DFT results

formula; space group; method; result
Cl₂La₂MgN₂; I4/mmm; r2SCAN + SOC; "SOC-induced valence-band spin splitting 0.00 meV; coefficient α of the SOC-induced valence-band spin splitting 0.00 eV Å; spin-splitting energy ΔE (CB) 0.00 meV; linear spin-splitting coefficient of the conduction band 0.00 eV Å"
BaCoEr₂O₅; Immm; r2SCAN+U; "elastic stiffness constant C11 297 GPa; elastic stiffness constant C12 55.4 GPa; elastic stiffness constant C13 119 GPa; elastic stiffness constant C22 297 GPa; elastic stiffness constant C23 74.2 GPa; elastic stiffness constant C33 253 GPa"
Ho5In3; P63/mcm; r2SCAN; "ħω_p 1.73 eV; RMS Fermi velocity 1.61 ×10⁵ m/s; figure of merit ρ_0λ 30.9 ×10⁻¹⁶ Ω m²; min. plasma freq. 1.67 eV; maximum plasma energy ħω_p 1.84 eV; best-axis ρλ 27.4 ×10⁻¹⁶ Ω m²"
Br₈GeRb₆; R3̄; r2SCAN+rVV10; ΔE(VB1–VB2) 0.55 eV